* gas-phase Pt(CH3)2(CO)2 + NH2 → Pt(CH2)(CH3)(CO)2 + NH3 abstraction transition state, along the doublet reaction coordinate: ωB97X-D3(BJ) imaginary frequency magnitude 1728 cm⁻¹, Hirshfeld fragment charge (first reactant) 0.08 e, net unpaired spin population on the atoms from the first reactant 0.46
* TS(RuCl4 + HI → RuHCl4I, gas-phase oxidative addition), triplet pathway: ωB97X-D3(BJ) (remark: spin-contaminated) imaginary frequency magnitude 219 cm⁻¹, length of the additional Cl-I bond between the two reactants 3.04 Å, MBO of the extra Cl–I bond between the two reactants 0.21, Hirshfeld fragment charge (first reactant) -0.08 e, net unpaired spin population on the atoms from the first reactant 2.78
* abstraction transition state of Si(CH3)4(g) + H(g) → Si(CH2)(CH3)3(g) + H2(g), along the doublet reaction coordinate: ωB97X-D3(BJ) imaginary frequency magnitude 1423 cm⁻¹, Hirshfeld fragment charge (first reactant) 0.03 e, net unpaired spin population on the atoms from the first reactant 0.60
* first-order saddle point on the gas-phase protolysis pathway from RhCl3 + PH3 to Rh(PH2)Cl2 + HCl, on the S = 0 spin surface: ωB97X-D3(BJ) imaginary frequency magnitude 969 cm⁻¹, Hirshfeld fragment charge (first reactant) -0.22 e
* first-order saddle point on the gas-phase protolysis pathway from WBr5 + N2H4 to W(NH2NH)Br4 + HBr, along the doublet reaction coordinate: ωB97X-D3(BJ) imaginary frequency magnitude 1077 cm⁻¹, Hirshfeld fragment charge (first reactant) -0.34 e, net unpaired spin population on the atoms from the first reactant 0.99
* transition state of the gas-phase abstraction ScCp2Cl + SiH3 → ScCp2 + SiH3Cl, along the doublet reaction coordinate: ωB97X-D3(BJ) imaginary frequency magnitude 272 cm⁻¹, length of the additional Sc-Si bond between the two reactants 2.61 Å, MBO of the extra Sc–Si bond between the two reactants 0.55, length of the additional Sc-H bond between the two reactants 2.42 Å, MBO of the extra Sc–H bond between the two reactants 0.18, Hirshfeld fragment charge (first reactant) 0.00 e
* transition state of the gas-phase ligand exchange Ni(dmap)2 + SiH(CH3)3 → NiH(dmap) + Si(CH3)3(OCH(CH2N(CH3)2)(CH3)), singlet path; dmap: 1-dimethylamino-2-propoxide: ωB97X-D3(BJ) imaginary frequency magnitude 66 cm⁻¹, length of the additional Ni-Si bond between the two reactants 2.36 Å, MBO of the extra Ni–Si bond between the two reactants 0.44, Hirshfeld fragment charge (first reactant) 0.02 e
* transition state for gas-phase ligand exchange between B(CH2CH3)2(CH3) and Zn(C2H5)2 to give B(CH2CH3)3 and Zn(C2H5)(CH3), step 1 of 2 on the singlet surface: ωB97X-D3(BJ) imaginary frequency magnitude 199 cm⁻¹, Hirshfeld fragment charge (first reactant) -0.15 e